Calculated properties

An O atom (in C4O4W; bonded to C, and to Rh of the surface) of reacted W(CO)6 (split into C4O4W (on Rh) and 2 × CO (on Rh)) on bare Rh(111) slab (surface coverage 1.01 nm⁻²) was studied in r²SCAN+rVV10 (remark: other products may be lower), where its bond length O-C equals 1.21 Å, its bond length O-Rh (to the surface) equals 2.18 Å and its height above the adsorbate-free surface's top heavy atom equals 2.1 Å.
Within r²SCAN+rVV10, the band of the symmetric N-H stretch of weakly hydrogen-bonded NH2 bonded to Si (4 modes per cell) at the reacting site before the step N-MoF5* + N2H4 → N-MoF4(NHNH2)* + HF (earlier: MoF6 binds at N-H and loses F as HF; one surface proton had also moved) on β-Si3N4(0001) surface terminated with 6.0 NH2 and 6.0 NH per nm² (simulation cell of 1.5 nm²) (remark: such values missed their lab check in r2SCAN+rVV10) is found to have a harmonic wavenumber of the band's lowest mode of 3472 cm-1, a harmonic wavenumber of the band's highest mode of 3538 cm-1, a harmonic wavenumber (as seen by a field normal to the surface) of 3496 cm-1 and a harmonic wavenumber (as seen by a field parallel to the surface) of 3522 cm-1.
Within r²SCAN+rVV10, Ag adatom on a free-standing 1T-ZrS2 monolayer containing a single top-layer S vacancy (relaxed adsorption geometry, approach from above) is found to have a Bader charge of Ag of -0.34 e and a shortest Ag-Zr distance of 2.94 Å.
Within r²SCAN + Boltzmann transport with a constant mean free path, CuS2 (space group Pnnm) (after r2SCAN structural relaxation, unit cell with c < a < b) (remark: this method missed its lab check) is found to have an ordinary weak-field Hall coefficient at 295 K (negative if electron-like) (field along a) of 1.06 ×10⁻¹⁰ m³/C, an ordinary weak-field Hall coefficient at 295 K (negative if electron-like) (field along b) of 1.76 ×10⁻¹⁰ m³/C, an ordinary weak-field Hall coefficient at 295 K (negative if electron-like) (field along c) of 2.24 ×10⁻¹⁰ m³/C and an ordinary weak-field Hall coefficient at 295 K (negative if electron-like) (averaged over directions) of 1.69 ×10⁻¹⁰ m³/C.